Calculated properties

iron cobalt boride (FeCo2B) (Pnma), (201) face by r2SCAN meta-GGA -> work function 4.69 eV
Y3Si (Pnma), (111) surface by r2SCAN meta-GGA -> work function 2.84 eV
NdTh8 (I4/mmm), (001) surface by r2SCAN meta-GGA -> work function 3.32 eV
Ti3S4 (C2/m), (20-1) surface by r2SCAN meta-GGA -> work function 4.21 eV
intermetallic Ti3NbAl2 (11-21) (P-3m1) by r2SCAN meta-GGA -> work function 3.88 eV
Hf2Fe3Si (P63/mmc), (11-20) surface by r2SCAN+rVV10 -> work function 4.20 eV
titanium germanide (Ti2Ge3) (Cmce), (021) face by r2SCAN meta-GGA -> work function 4.09 eV
CuSbSe (011) (Pnma) by r2SCAN+rVV10 -> work function 4.86 eV
VMn2B4 (Immm), (110) surface by r2SCAN meta-GGA -> work function 4.72 eV
intermetallic NaPtPb2 (170) (Cmcm) by r2SCAN meta-GGA -> work function 3.40 eV
calcium palladium germanide (Ca2Pd4Ge3) (Cmce), (101) face by r2SCAN meta-GGA -> work function 3.93 eV
AlFe2B2 MAB phase (061) by r2SCAN meta-GGA -> work function 4.58 eV
intermetallic YPt2Zn4 (211) (P42/mnm) by r2SCAN meta-GGA -> work function 4.17 eV
Cu2Sb-type MnAlGe (P4/nmm), (100) surface by r2SCAN meta-GGA -> work function 4.60 eV
intermetallic Mg2AgIn8 (113) (P4/mmm) by r2SCAN meta-GGA -> work function 3.95 eV
intermetallic AuAl (210) (Pnma) by r2SCAN meta-GGA -> work function 4.59 eV
intermetallic Pt9In2Bi (113) (P4/mmm) by r2SCAN meta-GGA -> work function 4.90 eV
zinc molybdenum nitride (ZnMoN2) (P63mc), (10-10) face by r2SCAN meta-GGA -> work function 4.81 eV
intermetallic Ti5Sn (010) (P21/m) by r2SCAN meta-GGA -> work function 4.26 eV
TmNiSn (Pnma), (100) surface, no spin by r2SCAN+rVV10 -> work function 2.85 eV
NdTiBi3 (Pbcm), (210) surface by r2SCAN+rVV10 -> work function 3.84 eV
intermetallic GdGaSn2 (010) (Cmcm) by r2SCAN meta-GGA -> work function 4.62 eV
Sc2OsAu (Fm-3m), (311) surface by r2SCAN meta-GGA -> work function 3.48 eV
titanium niobium carbide (TiNb2C3) (C2/m), (10-1) face by r2SCAN meta-GGA -> work function 3.63 eV